Simulation summary

AgZnPS4 [Pna21] by DFT-r2SCAN => single-crystal elastic constant C44 20.6 GPa, single-crystal elastic constant C55 17.4 GPa, single-crystal elastic constant C66 23.5 GPa